Calculated properties

crystal & system & method & IP [eV] \\
\hline
aluminum monophosphide & atomically thin sheet & RPBE & 5.27 \\